Simulation summary

hydroxylated h-La2O3(0001) with 10.0 OH nm⁻², N atom (in C7H11HfN; bonded to 2 C and Hf; accepting 2 H bonds from O) of the adsorbed product of the step O-H* + O-Hf(C5H5)(NMe2)2* → (O)2Hf(C5H5)(NMe2)* + HNMe2 (earlier: HfCp(NMe2)3 binds at O-H and loses NMe2 as HNMe2), coverage 0.83 × 10¹⁴ cm⁻² | r2SCAN ΔSCF on r2SCAN+rVV10 geometries (remark: its lab check passed, but had no case like this; one of several forms of this termination; the surface is metastable, as it has a lower form; the product may have lower forms; a little less sure, as it converged slowly) | N 1s BE (vs. E_vac of the adsorbate-free surface, one-point calibration to experiment) 401.95 eV
gaseous Sn(CH3)2Cl2 | ωB97X-D3(BJ) | molecular dipole moment 3.88 D